* Ba2Nb5O9(001) [P4/mmm]/ZnSb2O6(100) [P4_2/mnm] stack: r²SCAN+rVV10 (remark: this method failed a lab check: work of separation) ideal work of separation 2.24 J/m^2
* SrTe(100) [Fm-3m]/CdTe(100) [F-43m] stack: r²SCAN+rVV10 ideal work of separation 0.607 J/m^2, minimum distance across the interface d_min 3.19 Å, interfacial dipole -1.17 eV